Task: estimate the r2SCAN+DMFT at 600 K with no U on the anions, paramagnetic result for Sc2TiN3 [I4/mmm] (double counting: following, bands: r2scan, kelvin: 600, wavelength: 633).
Answer: lowest DMFT plasmon energy E_p (most conductive polarization or polarization average) 1.73 eV